We ran SCAN on CsKSe in P4/nmm (in the CsTlSe lattice) and found that its hole mass (harmonic mean over directions) is 1.611 m_e and its median energy of the optical transitions is 5.836 eV. When CdMnS2 in Cm (ε_biax = +1% in the (100) plane) is calculated with DFT-LDA (remark: doubtful), the hole mass (harmonic mean over directions) is 0.698 m_e. When Sr2Nb2O7 in Cmc21 is calculated with r2SCAN meta-GGA (remark: doubtful), the hole mass (harmonic mean over directions) is 1.985 m_e. We ran DFT (PBEsol) on Zn6Hg2S6TeSe in Imm2 (+0.8% biaxial strain in the (001) plane) and found that its hole mass (harmonic mean over directions) is 0.225 m_e, its energy relative to the unstrained cell is 0.548 meV/atom and its mean in-plane stress, positive in tension is 0.562 GPa.